{"formula": "SiC", "sg": "P-6m2", "case": "+1.2% (0001) biaxial strain", "xc": "rev-vdW-DF2", "lowest optical phonon at the zone centre (negative if imaginary) [cm⁻¹]": 65.47}
{"formula": "GeSiC2", "sg": "P3m1", "xc": "GFN1-xTB (tight binding)", "lowest optical phonon at the zone centre (negative if imaginary) [cm⁻¹]": 181.2}
{"formula": "Cu2ScAlO4", "sg": "C2/m", "xc": "DFT-PBE", "lowest optical phonon at the zone centre (negative if imaginary) [cm⁻¹]": 92.32}
{"formula": "Ti2AlC MAX phase", "xc": "DFT (LDA)", "lowest optical phonon at the zone centre (negative if imaginary) [cm⁻¹]": 101.3}
{"formula": "TiSi4C5", "sg": "Imm2", "xc": "PET-MAD-S 1.6 (machine-learned potential)", "lowest optical phonon at the zone centre (negative if imaginary) [cm⁻¹]": 188.1}
{"formula": "Pb2InNbO6", "sg": "Amm2", "xc": "DFT-r2SCAN", "lowest optical phonon at the zone centre (negative if imaginary) [cm⁻¹]": 47.82}
{"formula": "SnF2", "sg": "P41212", "case": "uniaxially strained by +1.6% along [100], zero transverse strain", "xc": "PET-OMat-S (machine-learned potential)", "lowest optical phonon at the zone centre (negative if imaginary) [cm⁻¹]": 33.11}
{"formula": "Al6P2As3Sb", "sg": "Cm", "case": "uniaxially strained by -0.8% along [001]", "xc": "GFN1-xTB (tight binding)", "lowest optical phonon at the zone centre (negative if imaginary) [cm⁻¹]": 45.22}
{"formula": "CdHgSeTe", "sg": "R3m", "case": "pressurized to 3 GPa", "xc": "Stillinger-Weber (force field)", "lowest optical phonon at the zone centre (negative if imaginary) [cm⁻¹]": 52.47}
{"formula": "rutile GeO2", "sg": "P42/mnm", "case": "+2.25% biaxial strain in the (110) plane", "xc": "MACE-MPA-0 (machine-learned potential)", "lowest optical phonon at the zone centre (negative if imaginary) [cm⁻¹]": 168.5}
{"formula": "BaCaNb2O6", "sg": "Amm2", "xc": "SevenNet-0 (machine-learned potential)", "lowest optical phonon at the zone centre (negative if imaginary) [cm⁻¹]": -76.32}
{"formula": "CuCd2GaS4", "sg": "I-42m", "case": "-1.2% (100) biaxial strain", "xc": "DFT-PBE", "lowest optical phonon at the zone centre (negative if imaginary) [cm⁻¹]": 62.00}